1. Mn2TiO4 (P4322): r²SCAN+U maximum local moment m_max 4.19 μB, net magnetization 0.00 T, energy advantage of parallel spin alignment over the best alternative arrangement -42 meV per magnetic atom; vs experiment: ordered moment 4.9 μB (α, for Mn, Mn I site, neutron diffraction); Mn2TiO4 (spinel, Fd-3m): saturation moment per atom 0.0643 μB